Simulation summary

PBEsol on HSE06 geometries run on aluminum nitride (AlN), Si_Al defect, charge 0, spin 1/2, about Cs symmetry, nucleus: Al with 4 N at 1.88 to 1.95 Å, 2.85 Å from the atom with the most spin, mean of 2 alike (remark: this charge is never the stable one) finished: quadrupole coupling eQVzz/h of ²⁷Al = -2.91 MHz, net spin on the atom (in its Voronoi cell) = 0.084 electrons
PBEsol on HSE06 geometries run on θ-Al2O3 (C2/m), vacancy of O, charge +1, spin 1/2, on the O site with 3 Al at a mean 1.83 Å, about Cs symmetry, nucleus: Al with 5 O at 1.84 to 1.97 Å, 3.43 Å from the atom with the most spin, mean of 2 alike (remark: this charge is never the stable one) finished: quadrupole coupling eQVzz/h of ²⁷Al = 8.06 MHz, net spin on the atom (in its Voronoi cell) = 0.120 electrons